Computed values

Formula; Symmetry; System; Theory; Remark; Result
monoclinic bismuth scandate; -; Cl interstitial defect; r²SCAN, against HSE06's band edges; -; "donor transition level below the conduction band minimum 2.82 eV; deepest defect energy level (above the VBM or below the CBM, whichever is closer) 1.07 eV; acceptor ionization energy 1.07 eV"
LuAP perovskite; -; Na interstitial defect; r²SCAN, against HSE06's band edges; -; "donor transition level below the conduction band minimum 1.68 eV; deepest defect energy level (above the VBM or below the CBM, whichever is closer) 1.68 eV"
Cd3Se2S; Cc, No. 9; Cl interstitial defect; r²SCAN+rVV10, against HSE06's band edges; -; "donor transition level below the conduction band minimum 0.55 eV; acceptor ionization energy 1.14 eV; deepest defect energy level (above the VBM or below the CBM, whichever is closer) 0.55 eV"
ordered Mg0.25Cd0.75S; P-43m, No. 215; Tl dopant on a Cd site; r²SCAN+rVV10, against HSE06's band edges; -; "donor transition level below the conduction band minimum 1.01 eV; deepest defect energy level (above the VBM or below the CBM, whichever is closer) 1.01 eV"
Li4Ta3NbO12; R3; Sn on Ta's site; r²SCAN, against HSE06's band edges; -; "donor transition level below the conduction band minimum 4.39 eV; acceptor ionization energy 1.15 eV; deepest defect energy level (above the VBM or below the CBM, whichever is closer) 1.15 eV"
SiO2; Ibam; Cu on Si's site; r²SCAN, against HSE06's band edges; -; "donor transition level below the conduction band minimum 6.96 eV; acceptor ionization energy 2.46 eV; deepest defect energy level (above the VBM or below the CBM, whichever is closer) 2.90 eV"
AlGaSbAs; R3m, No. 160; H interstitial defect; a hydrogen-like model (on r²SCAN's band mass); a hydrogen-like estimate; "donor transition level below the conduction band minimum 0.01 eV; deepest defect energy level (above the VBM or below the CBM, whichever is closer) 0.01 eV"
bismuth niobate (BiNbO4); P-1, No. 2; Zn interstitial defect; r²SCAN, against HSE06's band edges; -; "donor transition level below the conduction band minimum 0.76 eV; deepest defect energy level (above the VBM or below the CBM, whichever is closer) 0.76 eV"
MgAg2SiTe4; I-42m, No. 121; Fe dopant on a Si site; r²SCAN+rVV10, against HSE06's band edges; -; "donor transition level below the conduction band minimum 1.39 eV; acceptor ionization energy 0.43 eV; deepest defect energy level (above the VBM or below the CBM, whichever is closer) 0.43 eV; defect-related photoluminescence (PL) peak energy 0.94 eV; classical capture barrier 3.71 eV"
Nb3LiCl8; Cmce, No. 64; H interstitial defect; r²SCAN, against HSE06's band edges; -; "donor transition level below the conduction band minimum 0.89 eV; deepest defect energy level (above the VBM or below the CBM, whichever is closer) 0.47 eV; acceptor ionization energy 1.23 eV; formation energy of interstitial H⁺ with the Fermi level at the valence band maximum 0.48 eV"
tin disulfide (SnS2); Fd-3m, No. 227; Cr dopant on a Sn site; r²SCAN, against HSE06's band edges; -; "donor transition level below the conduction band minimum 1.70 eV; acceptor ionization energy 0.68 eV; deepest defect energy level (above the VBM or below the CBM, whichever is closer) 0.68 eV"
Bi14WO24; P1; Pb on Bi's site; r²SCAN, against HSE06's band edges; -; "donor transition level below the conduction band minimum 2.29 eV; deepest defect energy level (above the VBM or below the CBM, whichever is closer) 1.51 eV; acceptor ionization energy 1.51 eV; classical capture barrier 0.78 eV; peak position of the acceptor luminescence band 1.71 eV"
LiNbO3-type zinc metastannate; R3c, No. 161; C interstitial defect; r²SCAN, against HSE06's band edges; -; "donor transition level below the conduction band minimum 0.11 eV; deepest defect energy level (above the VBM or below the CBM, whichever is closer) 0.25 eV"
SiSeS; P21/c; V on Si's site; r²SCAN+rVV10, against HSE06's band edges; -; "donor transition level below the conduction band minimum 2.93 eV; acceptor ionization energy 2.01 eV; deepest defect energy level (above the VBM or below the CBM, whichever is closer) 1.68 eV"
ErVO4; I41/a; interstitial F; r²SCAN, against HSE06's band edges; 4f levels left out; "donor transition level below the conduction band minimum 2.39 eV; acceptor ionization energy 1.88 eV; deepest defect energy level (above the VBM or below the CBM, whichever is closer) 1.88 eV"
brannerite-type thorium titanate; -; F dopant on an O site; r²SCAN, against HSE06's band edges; -; "donor transition level below the conduction band minimum 0.69 eV; deepest defect energy level (above the VBM or below the CBM, whichever is closer) 0.69 eV"